First-principles data

## surface reaction SiH3CH3* → CH3* + SiH3* over Si-terminated tetragonal MoSi2(112) pre-covered by 12.1 O atoms per square nanometre, periodic surface cell of 1.24 square nanometres
harmonic transition-state theory on r²SCAN+rVV10//rev-vdW-DF2 results
remark: the same calculation in rev-vdW-DF2 missed its lab check on clean surfaces' barriers; the surface itself rearranges; the layer has a lower arrangement that the search missed; may include a further rebuilding of the surface; only an estimate, as no saddle converged
log10 of the forward rate constant in s⁻¹ at 200 °C: -0.8
log10 of the forward rate constant in s⁻¹ at 300 °C: 1.2
log10 of the forward rate constant in s⁻¹ at 400 °C: 2.5

## HfZrO4 (Pc), complex of an Al-for-Zr substitution and a La-for-Hf substitution, polar orthorhombic phase, Hf and Zr in alternate (001) planes, charge -1, spin 1/2, about C1 symmetry, nucleus: Hf with 7 O at 2.05 to 2.20 Å, 3.27 Å from the atom with the most spin
hybrid DFT (HSE06) results
remark: this charge is never the stable one; the isotropic part lacks core polarization
smallest-magnitude principal value of the ¹⁷⁷Hf hyperfine tensor: -9.05 MHz
¹⁷⁷Hf HFC principal value Aii (second largest in magnitude): -9.23 MHz
¹⁷⁷Hf HFC principal value Aii (greatest in magnitude): -10.2 MHz

## β-Si3N4(0001) with 6.0 NH2 and 6.0 NH per nm², band of the symmetric N-H stretch of weakly hydrogen-bonded NH2 bonded to Si (4 modes per cell) at the reacting site before the step N-H* + HfCl4 → N-HfCl3* + HCl, 1.5 nm² cell
rev-vdW-DF2 results
average length of the stretching bonds: 1.021 Å

## theta-Al2O3 (C2/m), F on O's site next to F on O's site, charge +1, spin 1/2, on the O site with 3 Al at a mean 1.83 Å and the O site with 3 Al at a mean 1.79 Å, about C1 symmetry, nucleus: Al with 2 O at 1.76 to 1.77 Å and 2 F at 1.85 to 1.90 Å, with the most spin
r²SCAN on HSE06 geometries results
remark: this charge is never the stable one
²⁷Al nuclear quadrupole coupling constant (NQCC): 17.7 MHz
Voronoi spin population of the atom: 0.327 electrons

## tetragonal GeO2, Ag diffusing interstitially, path: the lowest for long-range travel along one line, charge +2
DFT (r2SCAN) results
remark: the supercell may bias an open shell's anisotropy; not checked against measurements
lowest eigenvalue of the saddle-point elastic dipole tensor relative to the orientation-averaged ground state (positive for lattice expansion): -2.0 eV
ΔP2 (ΔP1 ≤ ΔP2 ≤ ΔP3), principal values of the saddle-point elastic dipole minus the orientation-averaged ground-state dipole, positive = expansive: -0.2 eV
highest principal value of the activation elastic dipole tensor (saddle point minus orientation-averaged ground state, positive for expansion): -0.2 eV

## an extra Ir atom in amorphous Na2Si2O5, charge +1, Fermi level at mid-gap, mean over cells' lowest sites
PBEsol on r²SCAN geometries results
remark: not checked against measurements; a learned potential made the glass
insertion energy relative to bulk Ir: 3.79 eV
solution energy relative to a free iridium atom: -4.59 eV

## OH⁻ attack on a Ge(OGeH3)2(OH)-OGeH3 cluster representing GeO2 with Ge–O bond rupture in aqueous medium, 3 additional explicit H₂O, etchant at 1 mol L⁻¹, associative reaction path
LC-ωPBE-D3(BJ)/SMD//B3LYP-D4 results
remark: this method missed its lab check
complexation free energy at 25 °C (reactant complex minus separated reactants): 0.8 kJ mol⁻¹
free energy of TS1 with respect to the isolated reactants at 25 °C (Ge–O formation with 2 H transfers): 46.1 kJ mol⁻¹
G_rel of the intermediate (adduct, 25 °C, separated reactants as reference): 6.0 kJ mol⁻¹
Gibbs energy at 25 °C of the second transition state, where the germanium–oxygen bond breaks, referenced to infinitely separated reactants: 36.9 kJ mol⁻¹
relative free energy of the product complex (PC) at 25 °C, with the sum of the isolated reactants set to zero: 10.7 kJ mol⁻¹

## wurtzite GaN, complex of a Li-for-Ga substitution and a Si-for-Ga substitution, charge 0, Cs symmetry, local vibrational mode: the 7th highest of 11, in a phonon gap
DFT (r2SCAN) results
fractional contribution of the defect's lithium atom to the kinetic energy of the mode: 0.02
inclination to the c axis of the motion of the silicon atom in the defect: 64 degrees

## amorphous Ga-Zn oxide (Ga:Zn = 1:1), O atom (bonded to 2 Ga and 1 Zn; 2.84 Å from the defect) at interstitial H (charge -1; as a hydroxyl; nearest metals Zn at 2.2 Å, Zn at 2.4 Å, Ga at 2.5 Å, Ga at 3.0 Å and Ga at 3.0 Å)
LAK on r²SCAN geometries results
remark: such values missed their lab check; a learned potential made the glass; metals trap two of the electrons; includes a lasting rearrangement of the glass
¹⁷O quadrupolar coupling constant C_Q: 5.24 MHz

## amorphous In-Zn oxide (In:Zn = 1:1), O atom (neighbours In at 2.11 Å (which has 5 O), In at 2.12 Å (6 O), In at 2.15 Å (4 O); 2.46 Å from the defect) at interstitial H (charge -1; as H on metal; nearest metals In at 1.9 Å, In at 2.0 Å, In at 2.6 Å, In at 3.2 Å and In at 3.5 Å)
DFT (r2SCAN) results
remark: such values missed their lab check; a learned potential made the glass; usually not the lowest form at this charge
¹⁷O quadrupolar coupling constant C_Q: 3.68 MHz
electric field gradient asymmetry parameter: 0.39

## bare Pt(111) surface, ordered monolayer of the alkyne C12H5F17 (R-C≡CH → RCC* + ½ H2, R = 1H,1H,2H,2H-perfluorodecyl), surface density 2.5 molecules per nm², 1 in each cell
BEEF-vdW on rev-vdW-DF2 geometries results
remark: this kind of calculation missed its lab check; such changes were mostly too negative
overlayer-induced change in work function ΔW: -0.53 eV

## periodic (110) heterostructure of alternating B1-phase MgO and ZnO layers, 2 and 2 cation planes in turn, stress-free, space group Pmmn, pseudocubic axes a ≤ b, single domain at 0 K and fixed strain
DFT-PBEsol results
remark: not checked against measurements; r2SCAN+rVV10 misses the rise in permittivity seen in real (Be,Mg)O films
finite-field dielectric constant along the stacking direction between ±1 MV/cm: 14.9
change in cross-plane polarization from 0 to 1 MV/cm: 1.23 μC cm⁻²
energy-storage density W at E = 1 MV/cm (E ⊥ layers): 0.62 J/cm³

## slab model of the monoclinic Hf0.5Zr0.5O2 (001) surface (P21/c, free-standing, 6 cation layers), Hf and Zr in alternate planes, 2×1 cell, bare, doped with 2 Y for Hf and 1 O vacancy per 53 Å² cell, dopants in the second cation layer at the face with the lower vacuum level before doping
r²SCAN+rVV10 results
remark: this method missed its lab check
segregation energy relative to the middle of the film (negative = favorable): -0.054 eV per Y

## Ti (P63/mmc), freestanding [0001]-oriented nanowire, 0.58 nm in diameter,, 7 atoms per period
PBEsol on rescaled r²SCAN geometries results
remark: this method missed its lab check on elements' work functions; partly reconstructed from the ideal cut
work function: 3.35 eV

## Ga at the As site near the In0.5Ga0.5As(110) interface with Al2O3 on top, site 3.1 Å inside In0.5Ga0.5As from interface 1, where the upper (110) face of In0.5Ga0.5As meets Al2O3, with 2 Ga and 2 In nearest neighbours
HISS results
remark: one site in one model; the same calculation in HSE06 missed its lab check
effective correlation energy U_eff at charge state +1: -0.29 eV
effective correlation energy U_eff at charge state 0: 0.91 eV
effective correlation energy U_eff at charge state -1: 0.01 eV

## RuCl2(CO)3* → RuCl(CO)3* + Cl* on Ru(0001) precovered with 7.9 CO/nm², periodic surface cell of 1.02 square nanometres
harmonic transition-state theory on optB88-vdW//rev-vdW-DF2 results
remark: the same calculation in rev-vdW-DF2 missed its lab check on clean surfaces' barriers; may be too fast, as any rise to the separated fragments isn't counted
log10 of the forward rate constant in s⁻¹ at 200 °C: 10.4
log10 of the forward rate constant in s⁻¹ at 300 °C: 10.8
log10 of the forward rate constant in s⁻¹ at 400 °C: 11.0
log10 of the reactive sticking coefficient at 300 °C, neglecting site blocking by the layer: 0.0

## N_O near the interface of the SiO2-capped polar faces of GaN, N-face (000-1) GaN/a-SiO2 interface 2, site 1.2 Å into the SiO2, bonded to 2 Si
hybrid DFT (HSE06) results
remark: one site in one model; one charge is only metastable; includes a wider rearrangement of the stack; not converged with the cell's size; this method missed its lab check
E(+3/+2) − EV, with EV of GaN: -0.67 eV
energy from the +3/+2 defect transition level up to the GaN CBM: 3.88 eV
(+3/+2) charge transition level above the VBM of amorphous SiO2: 0.38 eV
Ec − E(+3/+2), amorphous SiO2: 7.09 eV

## amorphous In-Ga-Zn-O (In:Ga:Zn = 2:1:1), In atom (bonded to 6 O; 3.97 Å from the defect) at an O vacancy with one H 2.3 Å away (charge -1; as H on metal; the missing O was bonded to 1 In, 1 Ga and 1 Zn; the metals nearest to the vacant site are Ga at 1.6 Å, In at 1.8 Å, Zn at 2.6 Å, Zn at 2.9 Å and Ga at 3.4 Å)
LAK on r²SCAN geometries results
remark: such values missed their lab check, which had only other elements; a learned potential made the glass; metals trap two of the electrons, and in HSE06 such forms are almost never as stable as charge +1
¹¹⁵In quadrupole coupling C_Q (eQV_zz/h): 248 MHz

## HfSiO4 (I41/amd), complex of a Ti-for-Hf substitution and a Si vacancy defect, q = -3, S = 1/2, approximate Cs symmetry
r²SCAN on HSE06 geometries results
spin population summed over all Hf atoms: -0.01 electrons
spin population summed over all O atoms: 1.00 electrons
spin population summed over all Si atoms: 0.01 electrons
spin population summed over all Ti atoms: 0.00 electrons

## sulfur-substituted monoclinic HfO2, space group P21/c, with S on 6.25% of anion sites, Hf32O60S4 supercell, cell shape and volume relaxed to zero stress
hybrid DFT (HSE06) results
remark: not checked against measurements
tr(ε∞)/3: 4.67

## Hf/Al(111) (single adatom)
transition-state theory on RPBE with r²SCAN+rVV10's prefactor results
remark: the same calculation in r2SCAN+rVV10 missed its lab check on barriers; only a scale, as the barrier is under 3 kT
jump rate per path along the easiest diffusion direction at 25 °C: 9.7e+10 s⁻¹
jump rate per path along the easiest diffusion direction at 100 °C: 1.6e+11 s⁻¹
jump rate per path along the easiest diffusion direction at 250 °C: 2.8e+11 s⁻¹
jump rate per path along the easiest diffusion direction at 400 °C: 3.9e+11 s⁻¹

## adsorbed SiBrCH3 splitting into adsorbed CH3 and SiBr on the C54-TiSi2(131) slab (Si/Ti-terminated, axes a < b < c)
RPBE//rev-vdW-DF2 results
remark: not checked against measurements
reaction energy E_rxn, non-interacting separate adsorbates: 0.69 eV

## bare (001) surface of monoclinic HfO2, surface Hf atom (bonded to 5 O and H; 0.9 Å below the adsorbate-free surface's top heavy atom) beside intact adsorbed GeH4, surface concentration Γ = 0.95 nm⁻²
HSE06 ΔSCF on r²SCAN+rVV10 geometries results
remark: its lab check passed, but had no case like this; the surface is metastable, as it has a lower form; its calibration, in a metal, may not carry over; at best metastable, as a reacted form is lower; less sure for a transition metal in a compound
Hf 4f7/2 BE (vs. E_vac of the adsorbate-free surface, one-point calibration to experiment): 22.12 eV

## the aqueous cleavage of the Y-O bond of YCl2(H2O)-OY(OH)2(H2O) (a cluster model of Y2O3) by water, 3 further explicit waters, in pure water, hydrolysis
LC-ωPBE-D3(BJ)/SMD//B3LYP-D4 results
remark: this method missed its lab check; includes the metal's uptake of water; the metal may hold too few waters; forms with a further bridge, which can be much lower, were left out
complexation free energy at 25 °C (reactant complex minus separated reactants): -101.4 kJ mol⁻¹